Calculated properties

r2SCAN meta-GGA run on LaLuRh6B4 (P6/mmm) finished: density = 10.15 g/cm³, mean distance to the nearest neighbour = 2.350 Å, lattice constant a = 5.400 Å, lattice constant c = 6.311 Å, mean distance from La to its 20 nearest neighbours = 3.142 Å, mean distance from Lu to its 20 nearest neighbours = 3.113 Å
r2SCAN meta-GGA run on HfSnW2O10 (Pm) finished: density = 7.616 g/cm³, mean distance to the nearest neighbour = 1.892 Å, lattice constant a = 6.352 Å, lattice constant b = 3.764 Å, lattice constant c = 7.524 Å, β of the conventional cell = 91.51 °
GGA-PBE run on NaLiTa2O6 (R3) finished: density = 6.496 g/cm³, mean distance to the nearest neighbour = 1.998 Å, lattice constant a = 5.332 Å, lattice constant c = 15.20 Å, mean distance from Ta to its 3 nearest neighbours = 1.930 Å
GGA-PBE run on Si3Ge3N8 (R-3m) finished: density = 5.269 g/cm³, mean distance to the nearest neighbour = 1.849 Å, lattice constant a = 5.695 Å, lattice constant c = 13.94 Å, mean distance from Ge to its 4 nearest neighbours = 1.989 Å, mean distance from Si to its 4 nearest neighbours = 1.848 Å
GGA-PBEsol run on Ca3MgF8 (Pm-3m) finished: density = 3.306 g/cm³, mean distance to the nearest neighbour = 2.244 Å, lattice constant a = 5.301 Å, mean distance from Ca to its 8 nearest neighbours = 2.322 Å, mean distance from Mg to its 8 nearest neighbours = 2.218 Å
GGA-PBE run on SiGe5N8 (R-3m) finished: density = 6.008 g/cm³, mean distance to the nearest neighbour = 1.926 Å, lattice constant a = 5.819 Å, lattice constant c = 14.23 Å, mean distance from Si to its 4 nearest neighbours = 1.934 Å, mean distance from Ge to its 4 nearest neighbours = 1.963 Å
GGA-PBE run on ReMo3Sb2S4 (Pm) finished: density = 7.286 g/cm³, mean distance to the nearest neighbour = 2.452 Å, lattice constant a = 6.597 Å, lattice constant b = 3.162 Å, lattice constant c = 9.628 Å, β of the conventional cell = 106.3 °
GGA-PBEsol run on La4CuNiO8 (Cmmm) finished: density = 6.843 g/cm³, mean distance to the nearest neighbour = 2.174 Å, lattice constant a = 5.579 Å, lattice constant b = 12.56 Å, lattice constant c = 5.582 Å, mean distance from Cu to its 4 nearest neighbours = 2.028 Å
GGA-PBE run on Ga6Al2AsP5Sb2 (Pm) finished: density = 4.205 g/cm³, mean distance to the nearest neighbour = 2.428 Å, lattice constant a = 6.981 Å, lattice constant b = 4.038 Å, lattice constant c = 13.45 Å, β of the conventional cell = 100.0 °
GGA-PBE run on Hf2SiGeO8 (Cm) finished: density = 3.062 g/cm³, mean distance to the nearest neighbour = 1.760 Å, lattice constant a = 14.81 Å, lattice constant b = 5.743 Å, lattice constant c = 10.28 Å, β of the conventional cell = 133.4 °
GGA-PBEsol run on NaLiLa2Ti4O12 (I4/mmm) finished: density = 4.995 g/cm³, mean distance to the nearest neighbour = 2.072 Å, lattice constant a = 5.433 Å, lattice constant c = 15.57 Å, mean distance from Na to its 12 nearest neighbours = 2.794 Å, mean distance from Li to its 12 nearest neighbours = 2.792 Å
GGA-PBEsol run on In2Al2AsP2Sb (Pm) finished: density = 4.408 g/cm³, mean distance to the nearest neighbour = 2.479 Å, lattice constant a = 7.204 Å, lattice constant b = 4.169 Å, lattice constant c = 7.218 Å, β of the conventional cell = 109.6 °
GGA-PBEsol run on Pb2Si2Ge3C (Fmm2) finished: density = 6.494 g/cm³, mean distance to the nearest neighbour = 2.205 Å, lattice constant a = 7.283 Å, lattice constant b = 8.129 Å, lattice constant c = 12.10 Å, mean distance from Ge to its 4 nearest neighbours = 2.596 Å
r2SCAN meta-GGA run on Bi2Sb2SeSTe4 (Cm) finished: density = 6.382 g/cm³, mean distance to the nearest neighbour = 2.863 Å, lattice constant a = 21.41 Å, lattice constant b = 4.262 Å, lattice constant c = 7.392 Å, β of the conventional cell = 98.15 °
GGA-PBE run on Cd2ZnHgSe4 (Pc) finished: density = 5.922 g/cm³, mean distance to the nearest neighbour = 2.583 Å, lattice constant a = 7.458 Å, lattice constant b = 8.630 Å, lattice constant c = 7.444 Å, β of the conventional cell = 109.3 °
GGA-PBE run on In4As3P (P-43m) finished: density = 5.147 g/cm³, mean distance to the nearest neighbour = 2.633 Å, lattice constant a = 6.133 Å, mean distance from P to its 4 nearest neighbours = 2.610 Å, mean distance from As to its 4 nearest neighbours = 2.671 Å
GGA-PBE run on InGaAl4B2P8 (Pm) finished: density = 3.086 g/cm³, mean distance to the nearest neighbour = 2.214 Å, lattice constant a = 7.536 Å, lattice constant b = 3.731 Å, lattice constant c = 10.76 Å, β of the conventional cell = 90.14 °
GGA-PBE run on La2PN (P4/mmm) finished: density = 5.695 g/cm³, mean distance to the nearest neighbour = 2.862 Å, mean distance from N to its 6 nearest neighbours = 2.866 Å, mean distance from P to its 6 nearest neighbours = 2.866 Å
r2SCAN meta-GGA run on W2TaMo (Ama2) finished: density = 16.05 g/cm³, mean distance to the nearest neighbour = 2.626 Å, lattice constant a = 5.124 Å, lattice constant b = 7.212 Å, lattice constant c = 7.219 Å, mean distance from Mo to its 12 nearest neighbours = 2.941 Å
r2SCAN meta-GGA run on Ta3C2N (R32) finished: density = 14.33 g/cm³, mean distance to the nearest neighbour = 2.250 Å, lattice constant a = 5.209 Å, lattice constant c = 8.594 Å, mean distance from N to its 6 nearest neighbours = 2.250 Å, mean distance from C to its 6 nearest neighbours = 2.251 Å
r2SCAN meta-GGA run on PtPd3Si2Ge2 (Cmc2_1) finished: density = 9.564 g/cm³, mean distance to the nearest neighbour = 2.459 Å, lattice constant a = 7.123 Å, lattice constant b = 12.32 Å, lattice constant c = 5.666 Å, mean distance from Si to its 8 nearest neighbours = 2.634 Å
r2SCAN meta-GGA run on Th4O4Se3S (I4mm) finished: density = 9.235 g/cm³, mean distance to the nearest neighbour = 2.631 Å, lattice constant a = 5.688 Å, lattice constant c = 14.02 Å, mean distance from Se to its 13 nearest neighbours = 3.251 Å, mean distance from S to its 13 nearest neighbours = 3.236 Å
GGA-PBEsol run on TaTi2C3 (Immm) finished: density = 8.413 g/cm³, mean distance to the nearest neighbour = 2.161 Å, lattice constant a = 3.079 Å, lattice constant b = 4.348 Å, lattice constant c = 9.222 Å, mean distance from Ta to its 6 nearest neighbours = 2.185 Å
PBE+D3(BJ) run on As2S3 (Pnma) finished: density = 3.934 g/cm³, mean distance to the nearest neighbour = 2.316 Å, lattice constant a = 11.05 Å, lattice constant b = 3.556 Å, lattice constant c = 10.57 Å, mean distance from As to its 3 nearest neighbours = 2.394 Å [experiment: As2S3 (orpiment, P21/c): density = 3.459 g/cm³]
GGA-PBE run on BaSr2Ti3O9 (P3m1) finished: density = 5.234 g/cm³, mean distance to the nearest neighbour = 2.060 Å, lattice constant a = 5.634 Å, lattice constant c = 6.926 Å, mean distance from Ba to its 12 nearest neighbours = 2.835 Å, mean distance from Sr to its 12 nearest neighbours = 2.817 Å
GGA-PBE run on MgCd3S4 (Pm-3m) finished: density = 5.028 g/cm³, mean distance to the nearest neighbour = 2.724 Å, lattice constant a = 5.449 Å, mean distance from Cd to its 6 nearest neighbours = 2.724 Å, mean distance from Mg to its 6 nearest neighbours = 2.724 Å
GGA-PBEsol run on ScCrFeCoO6 (R3) finished: density = 5.266 g/cm³, mean distance to the nearest neighbour = 1.938 Å, lattice constant a = 5.030 Å, lattice constant c = 13.29 Å, mean distance from Cr to its 6 nearest neighbours = 1.967 Å, mean distance from Sc to its 6 nearest neighbours = 2.105 Å
GGA-PBEsol run on Ca2Ti2MnO8 (C2/m) finished: density = 3.883 g/cm³, mean distance to the nearest neighbour = 1.954 Å, lattice constant a = 11.03 Å, lattice constant b = 6.027 Å, lattice constant c = 4.921 Å, β of the conventional cell = 110.2 °
GGA-PBEsol run on LaLuZr2O7 (Imma) finished: density = 6.883 g/cm³, mean distance to the nearest neighbour = 2.128 Å, lattice constant a = 7.450 Å, lattice constant b = 7.457 Å, lattice constant c = 10.57 Å, mean distance from La to its 8 nearest neighbours = 2.508 Å
r2SCAN meta-GGA run on Sc2TaNbO8 (Cm) finished: density = 5.367 g/cm³, mean distance to the nearest neighbour = 1.947 Å, lattice constant a = 15.70 Å, lattice constant b = 3.716 Å, lattice constant c = 5.215 Å, β of the conventional cell = 90.00 °
GGA-PBE run on Al3Ga2As3Sb2 (R3m) finished: density = 4.377 g/cm³, mean distance to the nearest neighbour = 2.526 Å, lattice constant a = 4.193 Å, lattice constant c = 51.47 Å, mean distance from Ga to its 4 nearest neighbours = 2.560 Å, mean distance from Al to its 4 nearest neighbours = 2.579 Å
r2SCAN meta-GGA run on Ca6SiGeN2 (Fm-3m) finished: density = 2.794 g/cm³, mean distance to the nearest neighbour = 2.592 Å, lattice constant a = 9.575 Å, mean distance from Ge to its 12 nearest neighbours = 3.385 Å, mean distance from Si to its 12 nearest neighbours = 3.385 Å